{"formula": "V₆Mn₅Ru", "sg": "Immm", "xc": "r²SCAN", "mean Bader basin volume V_Bader of V [Å³]": 11.3, "mean Bader basin volume V_Bader of Mn [Å³]": 14.6, "mean Bader basin volume V_Bader of Ru [Å³]": 19.8}
{"formula": "WCr₂Ga", "sg": "P4/mmm", "xc": "r²SCAN", "net magnetization [μ_B/atom]": 0.7}
{"formula": "Au2TiAl", "sg": "Fm-3m", "xc": "r²SCAN", "unscreened plasma energy of the conduction electrons [eV]": 4.61, "energy of the lowest plasmon mode [eV]": 11.70, "absorptance averaged over the solar spectrum in the opaque limit [%]": 48, "luminous transmittance T_lum for a 10 nm thin film [%]": 32, "average interband contribution to Im(ε) in the 800–2500 nm range": 25}
{"formula": "YAg₃Cl₇", "sg": "Cm", "xc": "r²SCAN+rVV10", "Ag–Cl nearest-neighbor distance [Å]": 2.52, "Y–Cl nearest-neighbor distance [Å]": 2.62}
{"formula": "NaLiGeSe3", "sg": "Cmcm", "xc": "r²SCAN+rVV10", "enthalpy of formation [eV atom⁻¹]": -0.8}
{"formula": "C₁₁H₁₀N₄O", "sg": "Aea2", "xc": "r²SCAN+rVV10", "volume per atom [Å^3/atom]": 9}
{"formula": "Hf3CoIn", "sg": "P21/m", "xc": "r²SCAN", "CIELAB lightness L*": 77, "colour parameter a*": 2, "colour coordinate b*": -1, "chroma in the CIE L*a*b* colour space": 2}
{"formula": "Zr₂Co₂Ir₂ZnIn", "sg": "P4̄m2", "xc": "r²SCAN", "occupation n_3d per Zn atom": 10, "Zn 3d-band center vs. E_F (occupied states) [eV]": -6.83, "occupation n_5s per In atom": 1.1, "In 5s-band center vs. E_F (occupied states) [eV]": -6.78, "occupation n_5p per In atom": 2.5, "In 5p-band center vs. E_F (occupied states) [eV]": -3.38}